DFT results

bilayer of α-In2Se3-type In2S3 (fourfold side down) on α-In2Se3-type In2S3 (fourfold side up) in AcBbA AbBcA stacking, compressed along the stacking direction at 2 GPa, stacking written bottom first, anions in caps
functional: optB86b-vdW
remark: not checked against measurements; a layer's own planes slip at some shifts, so it may keep its form only by symmetry
energy (enthalpy) relative to AcBbA BcCaB stacking: 211.47 meV per unit cell
interlayer spacing between the facing atomic planes: 3.396 Å